First-principles data

Crystal, Case, Functional, Remark, Activation energy of the forward reaction [eV]
"O dangling bond, one Ge back-bond, near the GeO2/Ge(110) interface", "1.8 Å into the amorphous GeO2 from interface 1, total charge 0, reaction: O-H → bare O + H in a nearby bond", DFT-HSE06, one path at one site in one model; not checked against measurements, 3.07